DFT results

formula & system & functional & remark & Eth (thermochemical, 0 K) [eV] \\
\hline
dissociative (e,2e) reaction of gas-phase ClO3F leading to neutral ClO2F and the O⁺ ion & - & CCSD(T)//ωB97X-D3(BJ) & not checked against measurements & 15.61 \\
gas-phase dissociative electron attachment e⁻ + GaH(OtBu) → Ga(OtBu) + H⁻ & - & CCSD(T)//ωB97X-D3(BJ) & not checked against measurements & 0.29 \\
gas-phase electron-impact dissociative ionization e + C2F3Br → C2F3⁺ + Br + 2e & parent molecule: bromotrifluoroethylene & CCSD(T)//ωB97X-D3(BJ) & a ground state's spin is unsure & 13.57 \\
gas-phase dissociative ionization e⁻ + Zr(NMe2)(OH)2 → Zr(NMe2)(OH)⁺ + OH + 2 e⁻ & - & B2GP-PLYP-D3(BJ)//ωB97X-D3(BJ) & not checked against measurements & 11.35 \\
the gas-phase dissociative electron attachment e⁻ + CHI3 → CHI2⁻ + I & - & ωB97M-V//ωB97X-D3(BJ) & not checked against measurements & -0.05 \\
gas-phase ion-pair formation e⁻ + Ta(allyl)Cl4 → Ta(allyl)Cl3⁺ + Cl⁻ + e⁻ & - & ωB97M-V//ωB97X-D3(BJ) & not checked against measurements & 6.75 \\
gas-phase dissociative ionization e⁻ + HfI(NMe2)2 → HfI(NMe2) + NMe2⁺ + 2 e⁻ & - & ωB97M-V//ωB97X-D3(BJ) & not checked against measurements; a ground state's spin is unsure; the ion is taken intact, though it has a lower isomer & 12.72 \\
the gas-phase dissociative ionization e⁻ + SiH3(CH2tBu) → SiH2(CH2tBu)⁺ + H + 2 e⁻ & - & CCSD(T)//ωB97X-D3(BJ) & not checked against measurements & 10.70 \\
gas-phase dissociative electron attachment e⁻ + SnMe3(NC4H8) → SnMe3 + NC4H8⁻ & ligand: pyrrolidino & PBE0-D3(BJ)//ωB97X-D3(BJ) & not checked against measurements & 2.12 \\
the gas-phase dissociative ionization e⁻ + SCl → S + Cl⁺ + 2 e⁻ & - & B2GP-PLYP-D3(BJ)//ωB97X-D3(BJ) & not checked against measurements & 15.68 \\
polar dissociation of an isolated AlH2(OSiH3) molecule to AlH(OSiH3)⁺ and H⁻ by electron impact & - & CCSD(T)//ωB97X-D3(BJ) & not checked against measurements & 9.84 \\
gas-phase dissociative ionization e⁻ + GeMe2I → GeMe2 + I⁺ + 2 e⁻ & - & PBE0-D3(BJ)//ωB97X-D3(BJ) & not checked against measurements; a structure keeps a stray imaginary mode & 12.45 \\
gas-phase dissociative ionization e⁻ + Rh(acac)3 → Rh(acac)2⁺ + acac + 2 e⁻ & acac: acetylacetonato & ωB97M-V//ωB97X-D3(BJ) & not checked against measurements; a ground state's spin is unsure & 10.37 \\
gas-phase dissociative electron attachment e⁻ + GeEt3 → GeEt2 + C2H5⁻ & - & CCSD(T)//ωB97X-D3(BJ) & not checked against measurements & 2.19 \\
the gas-phase dissociative ionization e⁻ + Se(SiH3)Cl → SeCl + SiH3⁺ + 2 e⁻ & - & ωB97M-V//ωB97X-D3(BJ) & not checked against measurements & 10.97 \\
dissociative (e,2e) reaction of gas-phase SnF3I leading to neutral SnF3 and the I⁺ ion & - & CCSD(T)//ωB97X-D3(BJ) & not checked against measurements & 12.78 \\